{"compound": "Si₀.₅₇₉C₀.₁₂₆N₀.₂₉₅:H glass (5 at.% H, 2.424 g/cc)", "method": "r²SCAN+rVV10", "remark": "a learned potential made the glass", "minimum thermal conductivity κ_min at room temperature from the Cahill model [W/m-K]": 1.3, "Cahill-Pohl minimum thermal conductivity at high temperature [W/m-K]": 1.8, "longitudinal speed of sound [km s⁻¹]": 8.52, "shear wave speed [km s⁻¹]": 5.21}
{"compound": "amorphous Ti39Si37Hf24 oxide", "method": "r²SCAN+rVV10", "remark": "a learned potential made the glass", "minimum thermal conductivity κ_min at room temperature from the Cahill model [W/m-K]": 1.0, "Cahill-Pohl minimum thermal conductivity at high temperature [W/m-K]": 1.1, "longitudinal speed of sound [km s⁻¹]": 5.32, "shear wave speed [km s⁻¹]": 2.90}
{"compound": "La-doped Nb₂O₅ glass (22 cation % La)", "method": "r²SCAN+rVV10", "remark": "a learned potential made the glass", "minimum thermal conductivity κ_min at room temperature from the Cahill model [W/m-K]": 0.85, "Cahill-Pohl minimum thermal conductivity at high temperature [W/m-K]": 0.93, "longitudinal speed of sound [km s⁻¹]": 4.81, "shear wave speed [km s⁻¹]": 2.52}
{"compound": "arsenic-tellurium-selenium glass (25 at.% As, 15 at.% Te and 60 at.% Se)", "method": "r²SCAN+rVV10", "remark": "a learned potential made the glass; its conductivities tend to be high", "minimum thermal conductivity κ_min at room temperature from the Cahill model [W/m-K]": 0.25, "Cahill-Pohl minimum thermal conductivity at high temperature [W/m-K]": 0.25, "longitudinal speed of sound [km s⁻¹]": 2.16, "shear wave speed [km s⁻¹]": 1.12}
{"compound": "indium-antimony-selenium glass (13 at.% In, 55 at.% Sb and 32 at.% Se)", "method": "r²SCAN+rVV10", "remark": "a learned potential made the glass; its conductivities tend to be high", "minimum thermal conductivity κ_min at room temperature from the Cahill model [W/m-K]": 0.32, "Cahill-Pohl minimum thermal conductivity at high temperature [W/m-K]": 0.32, "longitudinal speed of sound [km s⁻¹]": 2.65, "shear wave speed [km s⁻¹]": 1.48}
{"compound": "Ti/Al-doped SiO₂ glass (13 cation % Ti and 8 cation % Al)", "method": "r²SCAN+rVV10", "remark": "a learned potential made the glass", "minimum thermal conductivity κ_min at room temperature from the Cahill model [W/m-K]": 1.0, "Cahill-Pohl minimum thermal conductivity at high temperature [W/m-K]": 1.1, "longitudinal speed of sound [km s⁻¹]": 5.70, "shear wave speed [km s⁻¹]": 3.35}
{"compound": "Si₃₂.₃La₄.₇Al₂.₄O₃₁.₅N₂₉.₁ glass", "method": "r²SCAN+rVV10", "remark": "a learned potential made the glass", "minimum thermal conductivity κ_min at room temperature from the Cahill model [W/m-K]": 1.3, "Cahill-Pohl minimum thermal conductivity at high temperature [W/m-K]": 1.6, "longitudinal speed of sound [km s⁻¹]": 7.21, "shear wave speed [km s⁻¹]": 4.12}
{"compound": "arsenic-sulfur glass (45 at.% As and 55 at.% S)", "method": "r²SCAN+rVV10", "remark": "a learned potential made the glass; its conductivities tend to be high", "minimum thermal conductivity κ_min at room temperature from the Cahill model [W/m-K]": 0.32, "Cahill-Pohl minimum thermal conductivity at high temperature [W/m-K]": 0.33, "longitudinal speed of sound [km s⁻¹]": 2.54, "shear wave speed [km s⁻¹]": 1.37}